Calculated properties

Formula & Symmetry & Theory & Result \\
\hline
In₁₆Ge₁₅RuTe₄₈ & P31m & r2SCAN+rVV10 & modulus of elasticity in shear 15 GPa; tensile modulus 38 GPa \\
SrAu₅(112̄1) surface & P6/mmm & r2SCAN & workfunction 4.08 eV \\
Cd₂Ge₂SbP₃(301̄) surface & C2 & r2SCAN+rVV10 & surface formation energy 0.75 J/m² \\
Ba₂PbUO₆ & Fm3̄m & r2SCAN+rVV10 & net spin moment 0.00 μB/atom \\